First-principles data

Task: estimate the DFT-HSE06 result for Zr2NbO2N3 (space group Cmcm).
Answer: calculated energy band gap 3.65 eV

Q: What does DFT-HSE06 give for KSrCa₃Co₈GaGe₇ (space group P4/nmm, no. 129)?
A: The calculated energy band gap is 0.00 eV.

Task: estimate the DFT-r2SCAN result for Y2Mn3Al9 (space group Cmcm).
Answer: total magnetic moment per atom 0.55 μB/atom

Q: What does DFT-r2SCAN give for Mg2Cr3N5 (space group Cmc21)?
A: The maximum on-site magnetic moment is 2.07 Bohr magnetons, the magnetization is 0.71 T, the magnitude of the spin polarisation P at the Fermi energy is 100 % and the energy of the lowest non-ferromagnetic order relative to the ferromagnetic state is 52 meV per magnetic atom.

Task: estimate the DFT-r2SCAN result for Cd6Zr7Tc(BO3)14 (space group R-3).
Answer: V/N 11.0 Å^3/atom

Q: What does DFT-HSE06 give for NaHfBO₄ (space group Pnma, no. 62)?
A: The calculated minimum direct band gap is 5.99 eV, the calculated band gap in the presence of spin-orbit coupling is 5.84 eV, the density ρ is 6.21 g/cc and the energy relative to competing phases is 57 meV atom⁻¹.

Q: What does RPBE give for the (104) surface of Ni2Pt2Zn3Ge (space group P4/mmm) (slab: large)?
A: The RPBE adsorption energy of H is -0.19 eV, the RPBE adsorption energy of S is -1.03 eV and the RPBE adsorption energy of H relative to that of S is 0.84 eV.

Task: estimate the DFT-HSE06 result for Ba₃Al₂Te₆ (space group R3̄c, no. 167).
Answer: V/N 40.4 Å^3/atom